Computed values

formula	symmetry	system	theory	remark	result
Ir(111) with a quarter monolayer of O adsorbed at fcc hollows in a (2×2) pattern	-	Cl atom (in Cl4Nb; bonded to Nb, and to Ir of the surface; Cl-Nb 2.82 Å, Cl-surface Ir 2.41 Å) of reacted NbCl5 (split into Cl4Nb (on Ir and O) and Cl (on Ir)), coverage 0.98 per nm²	r²SCAN ΔSCF on r²SCAN+rVV10 geometries	its lab check passed, but had no case like this; other products may be lower	core-level Cl 2p3/2 binding energy (from the Fermi level, calibrated to one measured line) 197.44 eV
cubic RuSi	Pm3̄m	La impurity, rich limits set by the pure elements or spontaneous vacancies, ignoring other compounds	RPBE on r²SCAN geometries	the same calculation in r2SCAN missed its lab check; this route is in doubt	equilibrium activation energy of diffusion by Ru vacancies, from its most stable site (Ru-rich) 5.39 eV; equilibrium activation energy of diffusion by Ru vacancies, from its most stable site (Si-rich) 3.98 eV
a-In–Ga–Zn–O with cation ratio In:Ga:Zn = 3:1:1	-	O atom (bonded to 3 In; 3.66 Å from the defect) at an O vacancy holding one H (charge -1; as H on metal; the missing O was bonded to 2 In and 2 Zn; nearest metals Zn at 1.9 Å, In at 2.2 Å, In at 2.3 Å, Zn at 2.3 Å and Zn at 3.0 Å)	DFT-r2SCAN	such values missed their lab check; a learned potential made the glass; it may ionize in a larger cell; metals trap two of the electrons, and in HSE06 such forms are almost never as stable as charge +1	quadrupole coupling C_Q of ¹⁷O 5.68 MHz; field-gradient asymmetry η 0.48
a-In–Ga–Zn–O with cation ratio In:Ga:Zn = 1:4:1	-	O atom (bonded to 1 In and 2 Ga; to 1 In and 3 Ga without the defect; 2.90 Å from the defect) at an O vacancy holding two H (charge 0; as two H on metals; the missing O was bonded to 1 In, 1 Ga and 1 Zn; nearest metals Ga at 1.7 Å, Zn at 2.1 Å, In at 2.3 Å, Ga at 3.3 Å and Ga at 3.7 Å)	DFT-r2SCAN	such values missed their lab check; a learned potential made the glass	quadrupole coupling C_Q of ¹⁷O 3.10 MHz; field-gradient asymmetry η 0.35
hydroxylated (0001) slab of hexagonal La₂O₃ (OH coverage: 10.0 nm⁻²)	-	C atom (bonded to 3 H and C; one of 2 alike) of intact adsorbed iPrOH, coverage 0.83 per nm²	r²SCAN on r²SCAN+rVV10 geometries	one of several forms of this termination; the surface is metastable, as it has a lower form	Bader charge of C (ground state) -0.04 e
bare wurtzite ZnO(10-10)	-	reaction SiCl4 → SiCl3* + Cl* (dissociative adsorption), 1.34 nm² cell	HSE06-D3(BJ)//r²SCAN+rVV10	-	computed gap of the thin slab with its surface states (before the step) 2.51 eV; highest occupied level of the slab (before the step, relative to vacuum) -6.73 eV; lowest unoccupied level of the slab (before the step, relative to vacuum) -4.22 eV; computed gap of the thin slab with its surface states (with the products adsorbed) 2.55 eV
indium zinc oxide (amorphous, 1 In per 3 Zn)	-	O atom (neighbours Zn at 1.91 Å (which has 4 O), Zn at 1.93 Å (4 O), Zn at 1.97 Å (4 O), In at 2.27 Å (6 O); 3.56 Å from the defect) at an O vacancy holding one H (charge +1; as H on metal; the missing O was bonded to 1 In and 3 Zn; nearest metals In at 1.8 Å, Zn at 2.1 Å, Zn at 2.2 Å, Zn at 2.2 Å and In at 3.3 Å)	LAK on r²SCAN geometries	such values missed their lab check; a learned potential made the glass	quadrupole coupling C_Q of ¹⁷O 2.15 MHz; field-gradient asymmetry η 0.69
MgAl2O4 spinel	Fd-3m	Ba on Al's site	DFT-r2SCAN	-	Bader charge of the Ba atom (defect charge -1) 1.42 e
hydrolytic cleavage of the Si–O bond in aqueous Si(OH)₃-OH	-	no further explicit waters, etchant at 1 mol/L, associative path	ωB97M-V/SMD//B3LYP-D4	this method missed its lab check	Gibbs energy barrier at 25 °C (largest rise from the reactants or any minimum reached first) 139.6 kJ/mol; log10 of the Eyring rate per bond in s⁻¹ (25 °C, in pure water) -11.7
C interstitial near the polar-face interfaces of SiO₂ on 4H-SiC, model 3	-	1.5 Å into the 4H-SiC from interface 1, the Si face, (0001), of 4H-SiC against SiO2, bonded to 2 C + 1 Si at charge +2, bonded to 1 C + 3 Si at charge -2	TASK	one site in one model; shallow levels aren't counted; the defect moves or rebonds away from this site; its depth differs with its charge	stable charge with the Fermi level at the VBM of 4H-SiC 1 e; stable charge with the Fermi level at the CBM of 4H-SiC -2 e
Sr-Zr codoped zincblende AlN with 8.33% and 8.33% of the cations replaced, respectively	-	stress-free, one quasi-random Al40Sr4Zr4N48 cell	DFT-PBEsol	not checked against measurements	lattice constant a 4.511 Å
non-crystalline InGaZnO₄ formed by cooling at 270 kelvin per picosecond	-	mean spectrum of 8 random O atoms, defect-free, quenched sample 6, 1 eV broadening, energy scale calibrated to ZnO's measured peak	r²SCAN with half a core hole	not checked against measurements; a learned potential made the glass	peak cross-section of the O K-edge absorption (1st of 2 peaks) 1.01 Mb; peak cross-section of the O K-edge absorption (2nd of 2 peaks) 0.90 Mb
otherwise H-saturated Si(110)	-	reaction F* + H* → HF(g) (recombinative desorption) at two top atoms that face each other across a trough (Si-F and Si-H), 1.25 nm² cell	HSE06-D3(BJ)//r²SCAN+rVV10	r2SCAN+rVV10 missed its lab check on barriers; a spin crossing wasn't calculated; no saddle was found	activation barrier 3.15 eV; overall barrier (largest rise from any state to a later one, desorption included) 3.17 eV
amorphous form of Ga₂O₃	-	Ga atom (bonded to 5 O; 3.47 Å from the defect) at interstitial H (charge -1; as a hydroxyl; nearest metals Ga at 2.5 Å, Ga at 2.5 Å, Ga at 2.7 Å, Ga at 2.9 Å and Ga at 3.1 Å)	DFT-r2SCAN	such values missed their lab check; a learned potential made the glass; metals trap two of the electrons	quadrupole coupling C_Q of ⁷¹Ga 27.3 MHz; field-gradient asymmetry η 0.25
hydroxylated (101) face of α-cristobalite SiO₂ with 4.9 OH nm⁻² present as single silanols	-	band of the Si-O stretch of OH bonded to Si (mixed with the motion of the slab's own bonds; 2 modes per cell) at the reacting site before the step O-HfI3* + NH3 → O-HfI2(NH2)* + HI (earlier: HfI4 binds at O-H and loses I as HI), 1.6 nm² cell	DFT-PBEsol	not checked against measurements	infrared intensity (per cell, field normal to the surface) 16 km/mol
a 6-atom Al cluster on bare rutile TiO2(110)	-	unreacted with the surface	HSE06+D3(BJ)//r²SCAN+rVV10	the same calculation in r2SCAN+rVV10 missed its lab check; a much lower form counts as reacted only by a slightly stretched bond; rests on an intact structure that is metastable against reacting with the surface; the program warned about an electronic state; depends on the slab's thickness; the flat form isn't level	energy of the heaped or upright form less the flat-lying form -1.74 eV
unpassivated monoclinic WO₃(001) surface	-	reaction H2O → OH* + H* (dissociative adsorption), 1.08 nm² cell	transition-state theory on r²SCAN+rVV10	this method missed its lab check on barriers	log10 of the rate of crossing the barrier in s⁻¹ (from the gas at 1 Torr, per free site, 300 °C) 1.8; log10 of the rate of crossing the barrier in s⁻¹ (from the gas at 1 Torr, per free site, 400 °C) 1.8; log10 of the rate constant of crossing the barrier in s⁻¹ (from the adsorbed state, 100 °C) -2.4; log10 of the rate constant of crossing the barrier in s⁻¹ (from the adsorbed state, 200 °C) 0.7; log10 of the rate constant of crossing the barrier in s⁻¹ (from the adsorbed state, 300 °C) 2.8; log10 of the rate constant of crossing the barrier in s⁻¹ (from the adsorbed state, 400 °C) 4.2
OH/H-terminated Ge(100)-(2×1) (one of each per dimer, all OH on one side of the row)	-	etch step (*Ge)2(*GeH)Ge(OH) + HCl(g) → (*Ge)(*GeH)GeCl(OH) + *GeH (HCl breaking the Ge-Ge back bond), at the Ge that starts bonded to O at 1.80, Ge at 2.44, Ge at 2.45 and Ge at 2.52 Å, whose 2.45 Å bond breaks, 1.28 nm² cell	r²SCAN+rVV10	not checked against measurements; a proton is already shared or passed in the adsorbed state	adsorption energy before reaction (negative if bound) -0.79 eV
ZrO₂ in the antipolar Pbca structure, dual-substituted on the cation sublattice with 6.25% Al and 6.25% Ta	-	clamped to the polar phase's (001) plane at 0% biaxial strain, in its own lowest orientation, one quasi-random Zr28Al2Ta2O64 cell	HSE06 on r²SCAN+rVV10 geometries	not checked against measurements	energy relative to the polar Pca21 film 26.6 meV per formula unit
2H-AlN	-	pair made of Mg at the Al position and Ca at the Al position, charge +1, spin 3/2, about Cs symmetry, nucleus: N with 2 Al at 1.86 to 1.87 Å, 1 Mg at 2.11 Å and 1 Ca at 2.20 Å, with the most spin	r²SCAN on HSE06 geometries	a state with opposed spins is lower; the ground state is unsure; in a test radical the isotropic part was over 25% off the all-electron value	isotropic ¹⁴N hyperfine coupling a 12.9 MHz; axial ¹⁴N hyperfine coupling b (A∥ = a + 2b) 11.0 MHz
h-BN-like ZnS with 8.33% Mg substitution on the cation sublattice, layers constrained to be planar	-	stress-free, one quasi-random Zn44Mg4S48 cell	DFT (LDA)	not checked against measurements	lattice constant a 3.931 Å; lattice constant c 5.579 Å
the reaction AlF2I* → AlFI* + F* on Al-terminated D023-ZrAl3(110)	-	-	harmonic transition-state theory on optB88-vdW//rev-vdW-DF2	the same calculation in rev-vdW-DF2 missed its lab check on barriers	log10 of the forward rate constant in s⁻¹ (200 °C) 7.8; log10 of the forward rate constant in s⁻¹ (300 °C) 8.7; log10 of the forward rate constant in s⁻¹ (400 °C) 9.4; log10 of the backward rate constant in s⁻¹ (300 °C, per site at unit coverages) 10.8; log10 of the reaction probability per collision from the gas (300 °C) 0.0
amorphous In-Ga oxide (In:Ga = 3:1)	-	O atom (bonded to 4 In; 2.83 Å from the defect) at an O vacancy (charge 0; the missing O was bonded to 2 In and 2 Ga; nearest metals Ga at 1.5 Å, Ga at 1.7 Å, In at 2.5 Å, In at 2.7 Å and In at 3.6 Å)	HSE06 on r²SCAN geometries	such values missed their lab check; a learned potential made the glass	quadrupole coupling C_Q of ¹⁷O 1.59 MHz
H diffusion along the Σ7 (0001) twist grain boundary in hcp Ru	-	-	RPBE	the same calculation in r2SCAN missed its lab check	segregation energy from its most stable site in bulk Ru (negative if bound) -0.19 eV